crystal & symmetry & system & method & remark & result \\
\hline
CdSb$_2$F$_8$ & C2/m, No. 12 & antimony-121 Mössbauer spectra & r2SCAN+rVV10 & - & isomer shift against InSb (Sb) -7.02 mm/s; quadrupole coupling (Sb) 14.14 mm/s; field gradient Vzz (Sb) -32.3 ×10²¹ V/m²; field gradient's asymmetry (Sb) 0.18 \\
YAu$_4$Al$_8$Si (yttrium gold aluminum silicide) & I4/mmm, No. 139 & - & r2SCAN & - & resistivity times mean free path along worst axis 30.3 ×10⁻¹⁶ Ω m² \\
intermetallic CaMgPd & Pnma, No. 62 & - & r2SCAN & - & elastic constant (C11) 85.1 GPa; elastic constant (C12) 41.8 GPa; elastic constant (C13) 34.5 GPa; elastic constant (C22) 75.9 GPa; elastic constant (C23) 48.6 GPa; elastic constant (C33) 81.5 GPa \\
intermetallic Ti$_2$MnCo & Fm$\bar{3}$m, No. 225 & - & r2SCAN & - & electrons per atom (filled shells, Ti 3d) 2.9; band centre from the Fermi level (filled shells, Ti 3d) -2.16 eV; electrons per atom (filled shells, Mn 3d) 6.1; band centre from the Fermi level (filled shells, Mn 3d) -1.46 eV; electrons per atom (filled shells, Co 3d) 7.8; band centre from the Fermi level (filled shells, Co 3d) -2.41 eV \\
intermetallic Ca$_5$Pt$_4$Ag & P4/mmm, No. 123 & - & r2SCAN & metallic, and in good metals electrons carry most of the heat & bulk over shear modulus 2.14; longitudinal sound speed 3.61 km/s; transverse sound speed 1.94 km/s; mean sound speed 2.17 km/s; Debye temperature 231 K; minimum lattice thermal conductivity 0.54 W/(m K) \\
Ta6PtSb & Pm-3 & - & r2SCAN & - & elastic constant (C11) 393 GPa; elastic constant (C12) 127 GPa; elastic constant (C44) 51.9 GPa \\
intermetallic YNi$_3$Sn$_2$ & P$\bar{6}$2m, No. 189 & - & r2SCAN & - & plasma frequency 2.60 eV; rms Fermi velocity 2.68 ×10⁵ m/s; resistivity times mean free path 21.1 ×10⁻¹⁶ Ω m²; lowest plasma frequency 1.84 eV; highest plasma frequency 3.67 eV; resistivity times mean free path along best axis 11.1 ×10⁻¹⁶ Ω m² \\
Tl$_4$Nd$_3$BiS$_8$ (thallium neodymium bismuth sulfide) & R$\bar{3}$m, No. 166 & - & r2SCAN+rVV10 & - & energy of formation -1.39 eV per atom \\